First-principles data

formula  system  theory  remark  energy relative to AbA BcB stacking [meV per unit cell]  interlayer spacing between the facing atomic planes [Å]
WSSe bilayer halfway between AbA BcB and AbA CaC stacking, lower layer Se-W-S and upper layer S-W-Se from the bottom  anion sites in capitals, lowest plane first, at a biaxial strain of +2%  optB86b-vdW  not checked against measurements; sensitive to the choice of valence shells  17.10  3.117